crystal; symmetry; case; theory; remark; result
pristine (110) surface of rutile TiO2; -; ordered monolayer of the phosphonic acid C11H23O3P (R-PO(OH)2 → RPO3H* + H*, R = undec-10-enyl, H* on a surface anion), 2.61 molecules per square nanometre, with 1 in the computational cell; r²SCAN+rVV10 on rev-vdW-DF2 geometries; "not checked against measurements; sensitive to the slab's thickness"; reaction energy per molecule (from the uncoated surface and the gas, negative if favourable) -3.68 eV
Ca-Sn co-doped h-BN-like AlN (12.5% Ca, 12.5% Sn of cation sites), constrained to be planar; -; fully relaxed Al36Ca6Sn6N48 supercell, one special quasi-random structure; r²SCAN+rVV10; -; "effective coordination number of N 4.1; mean bond length of N 1.990 Å"
a 2-atom In cluster on monolayer 1T-PtSe2; -; lowest form found, unreacted with the surface; DFT-PBEsol; the same calculation in r2SCAN+rVV10 missed its lab check; "binding energy per atom against isolated adatoms (positive if bound) 0.02 eV; energy to detach one atom as an isolated adatom 0.03 eV; binding energy per atom against free atoms (positive if bound) 1.91 eV"
reaction Ir(C2H4)2(acac)* → Ir(C2H4)2* + acac* on Ir(111) precovered with 11.2 Al per nm²; -; 1.61 nm² cell, acac: acetylacetonate; harmonic transition-state theory on rev-vdW-DF2; "this method missed its lab check on clean surfaces' barriers; the surface itself rearranges; an adsorbed state may be short-lived; the search may have missed a lower arrangement of the layer; DFT didn't follow the whole path; may be too fast, as any rise to the separated fragments isn't counted"; "log10 of the forward rate constant in s⁻¹ (200 °C) 9.9; log10 of the forward rate constant in s⁻¹ (300 °C) 10.5; log10 of the forward rate constant in s⁻¹ (400 °C) 11.0"
reaction Ru(C2H5)Cp(CO)2* → Ru(C2H5)(CO)2* + (Cp)* on Ru(10-15) precovered with 11.8 H per nm²; -; 1.69 nm² surface supercell; harmonic transition-state theory on r²SCAN+rVV10//rev-vdW-DF2; "the same calculation in rev-vdW-DF2 missed its lab check on clean surfaces' barriers; the barrier may be too high, as the path starts above the reactants' lowest state; DFT didn't follow the whole path; may be too fast, as any rise to the separated fragments isn't counted"; "log10 of the forward rate constant in s⁻¹ (200 °C) 0.9; log10 of the forward rate constant in s⁻¹ (300 °C) 3.0; log10 of the forward rate constant in s⁻¹ (400 °C) 4.4; log10 of the reaction probability per collision from the gas (300 °C, if the layer doesn't block it) 0.0"
amorphous Ga-Zn-O with Ga:Zn = 1:2; -; "H atom (neighbours Ga at 1.73 Å (which has 4 O), Zn at 1.82 Å (3 O); nearest O at 2.55 and 2.92 Å) at an O vacancy holding one H (charge +1; as H on metal; the missing O was bonded to 2 Ga and 1 Zn; nearest metals Zn at 1.9 Å, Ga at 2.0 Å, Ga at 2.4 Å, Zn at 3.2 Å and Ga at 3.3 Å)"; LAK on r²SCAN geometries; "such values missed their lab check, which had only other elements; a learned potential made the glass; the sign means little, as η is near 1"; "quadrupole coupling C_Q of ²H 0.038 MHz; field-gradient asymmetry η 0.95"
aqueous-phase scission of the silicon–oxygen bond in Si(OH)3-OSiH3 (a molecular model for SiO2) by H3PO4; -; 1 further explicit water, etchant at 1 M, a competing associative pathway, the lowest found being a different one; r²SCAN-D4/SMD//B3LYP-D4; this method missed its lab check; Gibbs energy barrier at 25 °C (largest rise from the reactants or any minimum reached first) 68.0 kJ/mol
reconstructed, initially unterminated m-HfO2(001) with 2 F substituting for each O (5.7 per nm²); -; recoil ejection of HfF from the surface, outward normal recoil of the entire HfF group, E = 12.41 eV (3 Hf-O + 3 Hf-F bonds to the substrate, Hf depth 1.69 Å from the topmost atom), 1.06 nm² lateral cell, 0 K, 1 trajectory, ejected fragment = kicked atoms + ligands carried along − any that split off; r²SCAN molecular dynamics; may be off, as the trajectory didn't conserve energy well; "kinetic energy of the departing fragment along the normal (at 15.74 fs) 11.14 eV; kinetic energy of the departing fragment along the normal (at 32.63 fs) 9.03 eV; kinetic energy of the departing fragment along the normal (at 49.09 fs) 6.87 eV; kinetic energy of the departing fragment along the normal (at 69.67 fs) 4.47 eV; kinetic energy of the departing fragment along the normal (at 99.67 fs) 2.12 eV; kinetic energy of the departing fragment along the normal (at 138.33 fs) 1.37 eV"
amorphous In-Ga-O with In:Ga = 2:1; -; "O atom (bonded to 2 In and 1 Ga; 2.43 Å from the defect) at an O vacancy (charge +2; the missing O was bonded to 4 In; nearest metals In at 1.8 Å, In at 2.3 Å, In at 2.5 Å, In at 2.8 Å and Ga at 3.5 Å)"; LAK on r²SCAN geometries; "such values missed their lab check; a learned potential made the glass; includes a lasting rearrangement of the glass"; quadrupole coupling C_Q of ¹⁷O 4.08 MHz
reaction Hf(N(CH3)2)3(Cp)* → Hf(N(CH3)2)3* + (Cp)* on Si-terminated HfSi(210) (axes b < c < a); -; -; r²SCAN+rVV10//rev-vdW-DF2; this method puts whole depositions too far uphill; reaction energy (each species adsorbed separately) -1.55 eV
AlH2(N(CH3)2)* → AlH(N(CH3)2)* + H* on Al-terminated NiAl(100); -; -; harmonic transition-state theory on optB88-vdW//rev-vdW-DF2; the same calculation in rev-vdW-DF2 missed its lab check on barriers; "log10 of the forward rate constant in s⁻¹ (200 °C) 9.6; log10 of the forward rate constant in s⁻¹ (300 °C) 10.3; log10 of the forward rate constant in s⁻¹ (400 °C) 10.8; log10 of the backward rate constant in s⁻¹ (300 °C, per site at unit coverages) 10.0; log10 of the reaction probability per collision from the gas (300 °C) 0.0"
TaN(001)–amorphous Al2O3–TaN(001) junction with O added at an areal density of 4.8 nm⁻²; -; "O atom (bonded to 3 Al at 1.75 to 1.80 Å; 2.6 Å from the defect's centre; 4.3 Å into the amorphous Al2O3 from the electrode's outer plane) at interstitial F (2.0 Å into the amorphous Al2O3 from the electrode's outer plane) in a stack"; r²SCAN ΔSCF; "atoms' shifts narrowly missed their lab check; one small model of the interface; the stack has a lower, rebuilt form; the shift's zero is unsure by a few tenths of an eV"; core-level O 1s binding-energy shift (relative to the mean line 3 to 5.5 Å from the metal in the amorphous Al2O3 without the defect) 0.65 eV
baddeleyite (zirconia); -; As_O, 3-fold O site, q = +5, relaxed to an off-site As_i–V_O-like geometry, no phonon–carrier scattering, defect density 1e20 cm⁻³, isotropic average; PBEsol (partly with r²SCAN force constants) + T-matrix and Boltzmann transport; "the same calculation in r2SCAN missed its lab check on dopants that give free carriers; the defect's scattering is probably a little low; the host's anharmonic force constants fit less well than usual"; "lattice thermal conductivity at 300 K (free paths limited by boundaries to 20 nm) 3.79 W/(m K); lattice thermal conductivity at 300 K (free paths limited by boundaries to 100 nm) 4.98 W/(m K); lattice thermal conductivity at 300 K (free paths limited by boundaries to 1000 nm) 6.31 W/(m K)"
β-gallium oxide; C2/m; V_O-Ca_Ga, mean bond lengths 2.00 Å to the 6 O neighbours of the Ga site and 1.87 Å to the 3 Ga neighbours of the O site, net magnetization 1 μB at charge 0 and 0 μB at charge -1, metastable configuration of charge 0; DD-r²SCAN; "one charge is never the lowest (negative U); the host also self-traps holes; such barriers missed their lab check, and real ones can be far lower"; "classical capture barrier from the configuration-coordinate curves (hole capture at charge -1) 0.69 eV; Marcus capture barrier (hole capture at charge -1) 0.38 eV"
GaN (gallium nitride); -; Sn_Ga-In_Ga, charge +1, atom: In with 4 N at 2.09 to 2.13 Å, part of the defect; HSE06 ΔSCF on r²SCAN geometries; such values missed their lab check, which had only other elements; core-level In 3d binding-energy shift (relative to In on Ga's site at charge 0) 0.46 eV
Nb(CH3)3Cl2 on CH3-covered, Si-terminated NbSi2(10-12) (CH3 coverage 6.5 nm⁻²); -; 1.53 nm² surface supercell; r²SCAN+rVV10//rev-vdW-DF2; "the same calculation in rev-vdW-DF2 missed its lab check on clean surfaces; the surface itself rearranges; may include a further rebuilding of the surface; it binds differently on the clean surface"; change in adsorption energy from the clean surface (positive if weaker) 1.10 eV
Si (silicon); -; S_Si-S_Si, lowest-energy structure taken separately for each charge; DFT-HSE06; -; "transition level above valence band (+2/+1) 0.78 eV; pressure coefficient of the transition level's height above the valence band (+2/+1) -9 meV/GPa; pressure coefficient of the transition level's depth below the conduction band (+2/+1) -8 meV/GPa"
gaseous NbCl4(NHtBu); -; name: (tert-butylamido)tetrachloroniobium; r²SCAN-D4//ωB97X-D3(BJ); not checked against measurements; "vertical ionization energy 9.38 eV; vertical electron affinity 2.00 eV; adiabatic electron affinity 2.58 eV; anion vertical detachment energy 2.79 eV"
alpha-quartz silica; P3221; Hf_Si-C_Si, charge +1, spin 1/2, about C1 symmetry, nucleus: Hf with 4 O at 1.89 to 2.04 Å, part of the defect, 2.94 Å from the atom with the most spin; DFT-HSE06; the isotropic part lacks core polarization; "isotropic ¹⁷⁷Hf hyperfine coupling a -1.01 MHz; axial ¹⁷⁷Hf hyperfine coupling b (A∥ = a + 2b) -0.09 MHz"
amorphous Ga-Zn-O with Ga:Zn = 1:1; -; "O atom (bonded to 2 Ga and 1 Zn; 3.59 Å from the defect) at an O vacancy holding one H (charge +1; as H on metal; the missing O was bonded to 1 Ga and 2 Zn; nearest metals Zn at 1.6 Å, Zn at 1.9 Å, Ga at 2.8 Å, Ga at 3.2 Å and Ga at 3.4 Å)"; DFT-r2SCAN; "such values missed their lab check; a learned potential made the glass; includes a lasting rearrangement of the glass"; "quadrupole coupling C_Q of ¹⁷O 5.64 MHz; field-gradient asymmetry η 0.38"
amorphous In2O3 with one added Ta atom; -; εF = Eg/2, referenced to the VBM; r²SCAN+rVV10 on r²SCAN geometries; "not checked against measurements; a learned potential made the glass; the cell was lower at charge +3 and +4, which isn't counted"; most stable charge state 5 e
adsorbate-free Au (111) facet; -; "C atom (in C2H6N; bonded to 3 H and N; one of 2 alike) of the adsorbed product of the step SiMe3(NMe2) → SiMe3* + NMe2*, adsorbate coverage of 0.86 per nm²"; r²SCAN+rVV10; "the real surface's full reconstruction is left out; the product may have lower forms"; "bond length C-H 1.10 Å; bond length C-N 1.46 Å; height above the adsorbate-free surface's top heavy atom 2.7 Å"
rutile germanium dioxide; -; N_O-F_O, charge 0, C2v symmetry, atom: the defect's N, with 3 Ge as neighbours; DFT-r2SCAN; -; "on-site force constant (stiffest axis, with all other atoms held) 38.4 eV/Å²; on-site force constant (middle axis, with all other atoms held) 37.1 eV/Å²; on-site force constant (softest axis, with all other atoms held) 7.50 eV/Å²"
borophosphosilicate glass (BPSG) with 3 B and 2 P atoms per 14 Si atoms (Si28B6P4O75 cell); -; reaction Si-O + HCl → Si-Cl + H-O of one molecule with one Si-O bond, avg. over 3 typical bond sites; rev-vdW-DF2 on r²SCAN+rVV10 geometries; "barely checked against measurements; the glass is a bond-switching model; probably about 0.2 eV too low, to judge by coupled cluster on molecules; at some sites the attacked bond doesn't fully break"; "transition-state energy (relative to the free gas and the empty glass) 1.59 eV; activation barrier (from the molecule's lowest state beside the bond) 1.91 eV"